When orthorhombic AuOScSe in Cmme is calculated with hybrid DFT (HSE06) (remark: without LO-TO splitting), the maximum zone-center phonon frequency (no LO-TO splitting) is 513 1/cm.
We ran rigid-ion Morse (force field) on triclinic ordered Si0.5Ge0.5O2 in P1 (at 4 GPa) (remark: without LO-TO splitting) and found that its maximum zone-center phonon frequency (no LO-TO splitting) is 1056 1/cm.
We ran DFT (PBEsol) on chalcopyrite-type CuN2P (+1.5% uniaxial strain along [110]) (remark: without LO-TO splitting) and found that its maximum zone-center phonon frequency (no LO-TO splitting) is 978 1/cm.
When rhombohedral ordered In0.375Ga0.625P0.25As0.75 in R3m is calculated with MACE-MPA-0 (machine-learned potential) (remark: without LO-TO splitting), the maximum zone-center phonon frequency (no LO-TO splitting) is 342 1/cm.